DFT results

When the band of the bend of SiH bonded to three Si (24 modes per cell) on H–Si(110) (one Si–H bond per surface Si) (lateral cell size 1.3 nm²) is calculated with rev-vdW-DF2, the intensity-weighted band center in the harmonic approximation is 603 cm-1.